Within r2SCAN+rVV10, scandium-doped wurtzite AlN (45.8% of cation sites) (zero stress, one Al26Sc22N48 SQS supercell, coherent switching path through the planar layered-hexagonal structure) is found to have a volume per cation site (at the transition state) of 22.92 Å³, a c/a ratio (at the transition state) of 1.287 and a calculated band gap (at the transition state) of 1.80 eV.
Within r2SCAN+rVV10, ZrO2 (polar orthorhombic, No. 29) doped with Gd and Ta on 12.5% and 12.5% of the cation sites respectively (zero pressure, one Zr24Gd4Ta4O64 SQS) is found to have a volume per cation site of 34.37 Å³ and a mean polar displacement of the anions from their fluorite sites of 0.284 Å.
Within r2SCAN+rVV10, tetragonal (P42/nmc) HfO2 doped with Mo on 6.25% of the cation sites and charge-compensating vacancies on 3.12% of the cation sites (zero pressure, one Hf29Mo2O64 SQS) (remark: the tetragonal cell is distorted, and is tetragonal only on average) is found to have a volume per cation site of 33.21 Å³.
Within r2SCAN+rVV10, Si-doped antipolar orthorhombic Pbca ZrO2 with 6.25% of the cation sites occupied by Si (in-plane cell vectors of the polar phase's (001) plane scaled by -2% biaxial strain, own orientation of lowest energy, one special quasi-random Zr30Si2O64 cell) is found to have a volume per cation site of 32.89 Å³ and a mean in-plane stress (positive if tensile) of -3.7 GPa.
Within r2SCAN+rVV10, La-substituted polar orthorhombic HfO2 with La on 12.5% of cation sites and 3.12% of the O sites vacant to compensate it (cell relaxed to zero stress, single Hf28La4O62 SQS, lowest-energy polarization inversion path found with no imposed uniformity, 32 f.u.) is found to have a volume per cation site (at the transition state) of 34.69 Å³ and a calculated band gap (at the transition state) of 3.89 eV.
Within r2SCAN+rVV10, polar orthorhombic (Pca21) HfO2 with B on 6.25% of the cation sites and compensating vacancies on 1.56% of the O sites (stress-free, one quasi-random Hf30B2O63 cell) is found to have a volume per cation site of 33.09 Å³ and a mean polar displacement of the anions from their fluorite sites of 0.245 Å.
Within r2SCAN+rVV10, layered hexagonal (held flat) ZnO (clamped to the wurtzite phase's (0001) plane at +1% biaxial strain) is found to have a volume per cation site of 21.83 Å³, a c/a ratio of 1.458 and a mean in-plane stress (positive if tensile) of -16.3 GPa.
Within r2SCAN+rVV10, polar orthorhombic (Pca21) HfO2 with Zr on 50% of the cation sites, with the dopants filling adjacent cation planes in turn, normal to the polar phase's a axis (stress-free, Hf16Zr16O64 cell, lowest unconstrained path found for polarization reversal in 32 formula units) is found to have a volume per cation site (at the transition state) of 33.17 Å³ and a calculated band gap (at the transition state) of 4.44 eV.